DFT results

In2Ga5N7 (space group I-4m2) was studied in PET-OMat-S (machine-learned potential), where its mean atomic volume equals 12.9 Å³/atom. Within PBEsol, hexagonal lutetium sesquioxide (space group P6/mmm, hexagonal) is found to have a theoretical bandgap energy of 1.90 eV. When Lu2O3 (Ia-3) is measured, the band gap is 5.5 eV. Within MACE-MPA-0 (machine-learned potential), monoclinic NbTaV$_{2}$O$_{8}$ (space group Pm, monoclinic) is found to have a mean atomic volume of 11.7 Å³/atom. Within LDA, trigonal InAl$_{4}$PN$_{6}$ (space group P3m1, trigonal) is found to have a formation energy of -0.99 eV/atom. MnHg3 (space group P4/mmm) was studied in PET-OMat-S (machine-learned potential), where its formation energy equals 0.29 eV/atom. Within PBEsol, orthorhombic NbWO$_{4}$ (space group Cmmm, orthorhombic) (-0.8% [010] uniaxial strain) is found to have a D(E) averaged from about 0.2 eV below to about 0.2 eV above E$_{F}$ of 0.485 states/eV per atom, a total energy per atom referenced to zero strain of 1.345 meV per atom and an applied uniaxial stress (σ > 0 for tension) of -4.275 GPa. Within GFN1-xTB (tight binding), SnSi3Ge4 (space group Cm) is found to have a mean atomic volume of 24.2 Å³/atom. Within PBE+D3(BJ), rhombohedral BiGaSeTe$_{2}$ (space group R3m, rhombohedral) is found to have a crystal density of 7.228 g/cm3, an average nearest-neighbor distance ⟨d$_{NN}$⟩ of 2.877 Å, a cell parameter a of 4.109 Å, a length of lattice vector c of 28.89 Å and an average nearest-neighbor distance at the 6-coordinate Ga site of 2.805 Å. hexagonal MgRh$_{6}$P$_{4}$ (space group P-6m2, hexagonal) ((0001) biaxial strain, ε = -1%) was studied in LDA, where its D(E) averaged from about 0.4 eV below to about 0.4 eV above E$_{F}$ equals 0.447 states/eV per atom. Within PBE, tetragonal RbNaHI (space group P4mm, tetragonal) (+2% strain along the [001] axis, no transverse cell relaxation) is found to have a theoretical E$_{g}$ (direct) of 3.603 eV. Within PBEsol, cubic TiPdZn$_{2}$ (space group Fm-3m, cubic) (+2.4% strain along the [110] axis, no transverse cell relaxation) is found to have a D(E) averaged from about 0.2 eV below to about 0.2 eV above E$_{F}$ of 0.522 states/eV per atom, a Fermi-surface average of v$_{F}$ of 3.075 10⁵ m/s, a total energy per atom referenced to zero strain of 5.735 meV per atom and an applied uniaxial stress (σ > 0 for tension) of 5.831 GPa. orthorhombic WMoSTe$_{3}$ (space group Pmc2$_{1}$, orthorhombic) (+3% (001) biaxial strain, out-of-plane dimension fixed) was studied in vdW-DF-cx, where its harmonic mean of the directional hole effective masses equals 1.206 m₀. rocksalt rubidium bromide (space group Fm-3m, cubic) was studied in LDA, where its harmonic mean of the directional hole effective masses equals 1.121 m₀. cubic triiron aluminide (space group Fm-3m, cubic) was studied in PW91, where its magnetic moment equals 1.46 μB/atom. In the lab, it shows a saturation moment per atom of 1.3 μB. monoclinic In$_{2}$Hf$_{2}$O$_{7}$ (space group C2/m, monoclinic) was studied in LDA, where its formation energy equals -2.82 eV/atom. Within GFN1-xTB (tight binding), Ga8P3NAs4 (space group R3m) is found to have a compression modulus of 64 GPa.